non-crystalline InGaZnO4, Zn atom (bonded to 3 O and 1 H; to 4 O without the defect; 1.99 Å from the defect) at an O vacancy holding one H (charge +1; as H on metal; the missing O was bonded to 1 In and 3 Zn; nearest metals Zn at 1.8 Å, Zn at 2.0 Å, In at 2.2 Å, Zn at 2.6 Å and Ga at 3.3 Å) | HSE06 on r2SCAN geometries (remark: such values missed their lab check; a learned potential made the glass) | quadrupole coupling C_Q of ⁶⁷Zn: 36.3 MHz